Simulation summary

crystal, system, theory, remark, result
amorphous GaZnO_x (Ga/Zn = 2/1), "Ga atom (neighbours O at 1.83, 1.85, 1.87 and 1.88 Å; nearest metal Ga at 2.87 Å; 3.97 Å from the defect) at interstitial H (charge +1; as a hydroxyl; nearest metals Ga at 2.3 Å, Ga at 2.4 Å, Ga at 2.6 Å, Zn at 2.6 Å and Zn at 3.0 Å)", HSE06 ΔSCF on r²SCAN geometries, "not checked against measurements; a learned potential made the glass; without the cell's charged background, about 0.2 eV higher per unit of positive charge", ΔBE(Ga 2p) relative to the Ga mean in the defect-free film 0.06 eV
amorphous SiO₂ grafted with 4.1 Si-CH₃ per nm², "one impact of a neutral 15 eV Ar atom, normal incidence, trajectory passing 0.98 Å from a H atom 1.2 Å above the top and 1.54 Å from a H atom 1.4 Å above the top, slab at 0 K, depth measured down from the host's highest atom, negative above it", r²SCAN molecular dynamics, "the total energy wasn't well conserved; one trajectory, not a mean; a learned potential made the glass", E_kin of the slab at 49.3 fs 5.81 eV; E_kin of the slab at 70.7 fs 5.56 eV; E_kin of the slab at 167.8 fs 6.16 eV; E_kin of the slab at 251.4 fs 4.86 eV; E_kin of the slab at 341.1 fs 5.00 eV; E_kin of the slab at 503.1 fs 4.02 eV